Simulation summary

bare GaAs(110) surface, surface As atom (bonded to 3 Ga, and to B of the adsorbate; 0.2 Å below the adsorbate-free surface's top heavy atom) beside intact adsorbed BF3, 0.74 nm⁻² coverage by r2SCAN ΔSCF on r2SCAN+rVV10 geometries (remark: its lab check passed, but had no case like this; its calibration, in a metal, may not carry over) → binding energy E_b of the arsenic 3d5/2 level with respect to the vacuum level of the surface without adsorbates (calibrated to one measured line) 45.82 eV